{"compound": "TlCdRhF6", "space_group": "P312", "method": "GGA-PBEsol", "remark": "without LO-TO splitting", "highest phonon wavenumber at q = 0 (without LO–TO splitting) [cm^-1]": 496}
{"compound": "tetragonal TiMo4Al3", "space_group": "#139", "system": "lattice fixed to that of TiCu4Al3", "method": "r²SCAN", "remark": "without LO-TO splitting", "highest phonon wavenumber at q = 0 (without LO–TO splitting) [cm^-1]": 440}
{"compound": "trigonal LaGa2Si2", "space_group": "#164", "method": "GGA-PBEsol", "remark": "without LO-TO splitting", "highest phonon wavenumber at q = 0 (without LO–TO splitting) [cm^-1]": 315}
{"compound": "trigonal CaSiTeO6", "space_group": "#149", "method": "GGA-PBEsol", "remark": "without LO-TO splitting", "highest phonon wavenumber at q = 0 (without LO–TO splitting) [cm^-1]": 726}
{"compound": "rhombohedral CsNa2P", "space_group": "#160", "method": "GGA-PBEsol", "remark": "without LO-TO splitting", "highest phonon wavenumber at q = 0 (without LO–TO splitting) [cm^-1]": 227}
{"compound": "hexagonal Ni3In2Sn", "space_group": "#191", "method": "r²SCAN", "remark": "without LO-TO splitting", "highest phonon wavenumber at q = 0 (without LO–TO splitting) [cm^-1]": 250}
{"compound": "hexagonal LaIrNi", "space_group": "#187", "method": "PET-OMat-S (machine-learned potential)", "remark": "without LO-TO splitting", "highest phonon wavenumber at q = 0 (without LO–TO splitting) [cm^-1]": 256}
{"compound": "CaIrSn", "space_group": "P4/nmm", "system": "+3% biaxial strain in the (001) plane", "method": "PET-OMat-S (machine-learned potential)", "remark": "without LO-TO splitting", "highest phonon wavenumber at q = 0 (without LO–TO splitting) [cm^-1]": 199}
{"compound": "KGaGeS4", "space_group": "I-4", "system": "on the lattice of KGaSnS4", "method": "MACE-MPA-0 (machine-learned potential)", "remark": "without LO-TO splitting", "highest phonon wavenumber at q = 0 (without LO–TO splitting) [cm^-1]": 336}
{"compound": "tetragonal Al2PAs", "space_group": "#115", "system": "at 4 GPa", "method": "r²SCAN", "remark": "without LO-TO splitting", "highest phonon wavenumber at q = 0 (without LO–TO splitting) [cm^-1]": 444}
{"compound": "Sc6CuP2", "space_group": "P-62m", "method": "HSE", "remark": "without LO-TO splitting", "highest phonon wavenumber at q = 0 (without LO–TO splitting) [cm^-1]": 283}
{"compound": "orthorhombic Ca2RhNiZn", "space_group": "#44", "system": "at 3 GPa", "method": "GGA-PBEsol", "remark": "without LO-TO splitting", "highest phonon wavenumber at q = 0 (without LO–TO splitting) [cm^-1]": 238}
{"compound": "rhombohedral LuOH", "space_group": "#166", "method": "MACE-MPA-0 (machine-learned potential)", "remark": "without LO-TO splitting", "highest phonon wavenumber at q = 0 (without LO–TO splitting) [cm^-1]": 1192}
{"compound": "trigonal Ba2Au", "space_group": "#164", "system": "+1.5% [11-20]/[0001] shear strain", "method": "PET-OMat-S (machine-learned potential)", "remark": "without LO-TO splitting", "highest phonon wavenumber at q = 0 (without LO–TO splitting) [cm^-1]": 93}
{"compound": "cubic PtAg3", "space_group": "#221", "system": "at 2 GPa", "method": "GGA-PBEsol", "remark": "without LO-TO splitting", "highest phonon wavenumber at q = 0 (without LO–TO splitting) [cm^-1]": 195}
{"compound": "orthorhombic HfIrCu", "space_group": "#63", "system": "ε_biax = +1.6% in the (010) plane, all other strains zero", "method": "PET-OMat-S (machine-learned potential)", "remark": "without LO-TO splitting", "highest phonon wavenumber at q = 0 (without LO–TO splitting) [cm^-1]": 218}
{"compound": "cubic MgCu4In", "space_group": "#216", "method": "r²SCAN", "remark": "without LO-TO splitting", "highest phonon wavenumber at q = 0 (without LO–TO splitting) [cm^-1]": 309}
{"compound": "orthorhombic V5Zn", "space_group": "#65", "method": "r²SCAN", "remark": "without LO-TO splitting", "highest phonon wavenumber at q = 0 (without LO–TO splitting) [cm^-1]": 308}
{"compound": "rhombohedral Hg6ZnS2Se5", "space_group": "#160", "system": "+3.38% [0001]/[1-100] shear strain", "method": "GGA-PBEsol", "remark": "without LO-TO splitting", "highest phonon wavenumber at q = 0 (without LO–TO splitting) [cm^-1]": 259}
{"compound": "MgNbVO2F8", "space_group": "Cm", "system": "+1.2% uniaxial strain along [100]", "method": "r²SCAN+D3(BJ)", "remark": "without LO-TO splitting", "highest phonon wavenumber at q = 0 (without LO–TO splitting) [cm^-1]": 1122}
{"compound": "D022 VNi3", "space_group": "#139", "system": "under biaxial strain of -0.75% in the (001) plane", "method": "r²SCAN", "remark": "without LO-TO splitting", "highest phonon wavenumber at q = 0 (without LO–TO splitting) [cm^-1]": 287}
{"compound": "hexagonal TiRhAl", "space_group": "#194", "method": "r²SCAN", "remark": "without LO-TO splitting", "highest phonon wavenumber at q = 0 (without LO–TO splitting) [cm^-1]": 336}
{"compound": "trigonal Cd3HgBe2Te6", "space_group": "#156", "method": "GGA-PBEsol", "remark": "without LO-TO splitting", "highest phonon wavenumber at q = 0 (without LO–TO splitting) [cm^-1]": 471}
{"compound": "Li4BaSb2", "space_group": "R-3m", "method": "GGA-PBEsol", "remark": "without LO-TO splitting", "highest phonon wavenumber at q = 0 (without LO–TO splitting) [cm^-1]": 377}